Calculated properties

sinoite (Si<sub>2</sub>N<sub>2</sub>O), F-F pair (F<sub>O</sub>–F<sub>O</sub>), charge 0, C1 symmetry, atom: the defect's F with the shorter distance to its nearest Si, with 1 Si as neighbours / HSE06 at r²SCAN's lattice / highest single-atom vibrational wavenumber with all other atoms frozen: 489 cm^-1
beta-Si<sub>3</sub>N<sub>4</sub> in P6<sub>3</sub>/m, C-Ti pair (C<sub>Si</sub>–Ti<sub>Si</sub>), charge 0, Cs symmetry, atom: the defect's C, with 4 N as neighbours / DFT (r2SCAN) / highest single-atom vibrational wavenumber with all other atoms frozen: 794 cm^-1 / ν̃_E (intermediate-stiffness axis, all other atoms fixed): 767 cm^-1 / Einstein-oscillator wavenumber ν̃_E for one atom vibrating along its axis of smallest force constant in an otherwise rigid lattice: 762 cm^-1
beta-Ga<sub>2</sub>O<sub>3</sub> in C2/m, N-N pair (N<sub>O</sub>–N<sub>O</sub>), charge 0, at a 3-fold site of O, C2h symmetry, atom: the other of the defect's two N, with 1 N and 3 Ga as neighbours / DFT (r2SCAN) / highest single-atom vibrational wavenumber with all other atoms frozen: 668 cm^-1 / ν̃_E (intermediate-stiffness axis, all other atoms fixed): 666 cm^-1 / Einstein-oscillator wavenumber ν̃_E for one atom vibrating along its axis of smallest force constant in an otherwise rigid lattice: 625 cm^-1
4H-SiC, B-F pair (B<sub>Si</sub>–F<sub>i</sub>), 4H polytype, charge 0, Cs symmetry, atom: the defect's B, with 1 F and 3 C as neighbours / DFT (r2SCAN) (remark: the structure may be metastable in r2SCAN) / highest single-atom vibrational wavenumber with all other atoms frozen: 729 cm^-1 / ν̃_E (intermediate-stiffness axis, all other atoms fixed): 693 cm^-1 / Einstein-oscillator wavenumber ν̃_E for one atom vibrating along its axis of smallest force constant in an otherwise rigid lattice: 632 cm^-1
monoclinic HfO<sub>2</sub> in P2<sub>1</sub>/c, C-S pair (C<sub>O</sub>–S<sub>O</sub>), charge +2, at a 3-fold site of O, C1 symmetry, atom: the defect's C, with 1 O, 1 S and 2 Hf as neighbours / PBEsol at r²SCAN's lattice (remark: the structure may be metastable in r2SCAN) / highest single-atom vibrational wavenumber with all other atoms frozen: 748 cm^-1
monoclinic ZrO2 in P21/c, N on O's site next to Si on Zr's site, charge +3, at a 3-fold site of O, C1 symmetry, atom: the defect's N, with 2 O, 1 Si and 1 Zr as neighbours / DFT (r2SCAN) / highest single-atom vibrational wavenumber with all other atoms frozen: 839 cm^-1 / ν̃_E (intermediate-stiffness axis, all other atoms fixed): 628 cm^-1 / Einstein-oscillator wavenumber ν̃_E for one atom vibrating along its axis of smallest force constant in an otherwise rigid lattice: 581 cm^-1
cubic diamond (C), B in an interstitial position, charge +1, Cs but nearly C2v symmetry, atom: the defect's B, with 3 C as neighbours / DFT (r2SCAN) (remark: the structure may be metastable in r2SCAN) / highest single-atom vibrational wavenumber with all other atoms frozen: 1402 cm^-1 / ν̃_E (intermediate-stiffness axis, all other atoms fixed): 1125 cm^-1 / Einstein-oscillator wavenumber ν̃_E for one atom vibrating along its axis of smallest force constant in an otherwise rigid lattice: 514 cm^-1
diamond cubic Si in Fd-3m, Cl in an interstitial position, charge +1, C2 symmetry, atom: the defect's Cl, with 2 Si as neighbours / DFT (r2SCAN) (remark: further local modes may be missing) / highest single-atom vibrational wavenumber with all other atoms frozen: 409 cm^-1 / ν̃_E (intermediate-stiffness axis, all other atoms fixed): 229 cm^-1 / Einstein-oscillator wavenumber ν̃_E for one atom vibrating along its axis of smallest force constant in an otherwise rigid lattice: 83 cm^-1 / ω<sub>E</sub> (stiffest axis, all other atoms clamped, 64-site cell, 1 k-point): 407 cm^-1
alpha-Al2O3 in R-3c, C on Al's site next to Mg on Al's site, charge 0, C1 symmetry, atom: the defect's C, with 3 O as neighbours / DFT (r2SCAN) / highest single-atom vibrational wavenumber with all other atoms frozen: 1290 cm^-1 / ν̃_E (intermediate-stiffness axis, all other atoms fixed): 1194 cm^-1 / Einstein-oscillator wavenumber ν̃_E for one atom vibrating along its axis of smallest force constant in an otherwise rigid lattice: 721 cm^-1
BN in F-43m, C on B's site next to C on B's site, charge +1, Cs symmetry, atom: the defect's C with the longer distance to its nearest N, with 3 N as neighbours / HSE06 at r²SCAN's lattice / highest single-atom vibrational wavenumber with all other atoms frozen: 1038 cm^-1
ZB InP, N-O pair (N<sub>P</sub>–O<sub>P</sub>), charge 0, Cs symmetry, atom: the defect's N, with 4 In as neighbours / DFT (r2SCAN) / highest single-atom vibrational wavenumber with all other atoms frozen: 438 cm^-1 / ν̃_E (intermediate-stiffness axis, all other atoms fixed): 434 cm^-1 / Einstein-oscillator wavenumber ν̃_E for one atom vibrating along its axis of smallest force constant in an otherwise rigid lattice: 388 cm^-1
alpha-quartz SiO<sub>2</sub>, C-K pair (C<sub>Si</sub>–K<sub>i</sub>), charge 0, C1 symmetry, atom: the defect's C, with 3 O and 1 K as neighbours / DFT (r2SCAN) / highest single-atom vibrational wavenumber with all other atoms frozen: 1077 cm^-1 / ν̃_E (intermediate-stiffness axis, all other atoms fixed): 924 cm^-1 / Einstein-oscillator wavenumber ν̃_E for one atom vibrating along its axis of smallest force constant in an otherwise rigid lattice: 753 cm^-1
wurtzite GaN in P63mc, Li on Ga's site next to interstitial Li, charge -1, Cs symmetry, atom: the defect's Li with the shorter distance to its nearest N, with 4 N and 1 Li as neighbours / DFT (r2SCAN) (remark: further local modes may be missing) / highest single-atom vibrational wavenumber with all other atoms frozen: 721 cm^-1 / ν̃_E (intermediate-stiffness axis, all other atoms fixed): 379 cm^-1 / Einstein-oscillator wavenumber ν̃_E for one atom vibrating along its axis of smallest force constant in an otherwise rigid lattice: 297 cm^-1
wurtzite AlN in P6<sub>3</sub>mc, C incorporated on the Al sublattice, charge -1, Cs symmetry, atom: the defect's C, with 3 N and 2 Al as neighbours / DFT (r2SCAN) / highest single-atom vibrational wavenumber with all other atoms frozen: 711 cm^-1 / ν̃_E (intermediate-stiffness axis, all other atoms fixed): 641 cm^-1 / Einstein-oscillator wavenumber ν̃_E for one atom vibrating along its axis of smallest force constant in an otherwise rigid lattice: 594 cm^-1
monoclinic ordered Hf<sub>0.5</sub>Zr<sub>0.5</sub>O<sub>2</sub> in Pc, Si-H pair (Si<sub>Hf</sub>–H<sub>i</sub>), polar orthorhombic phase, Hf and Zr in alternate (001) planes, charge -1, C1 symmetry, atom: the defect's Si, with 1 H and 3 O as neighbours / DFT (r2SCAN) / highest single-atom vibrational wavenumber with all other atoms frozen: 679 cm^-1 / ν̃_E (intermediate-stiffness axis, all other atoms fixed): 617 cm^-1 / Einstein-oscillator wavenumber ν̃_E for one atom vibrating along its axis of smallest force constant in an otherwise rigid lattice: 577 cm^-1
HfSiO4 in I41/amd, P on Si's site, charge -1, Cs symmetry, atom: the defect's P, with 3 O and 1 Si as neighbours / DFT (r2SCAN) / highest single-atom vibrational wavenumber with all other atoms frozen: 729 cm^-1 / ν̃_E (intermediate-stiffness axis, all other atoms fixed): 584 cm^-1 / Einstein-oscillator wavenumber ν̃_E for one atom vibrating along its axis of smallest force constant in an otherwise rigid lattice: 565 cm^-1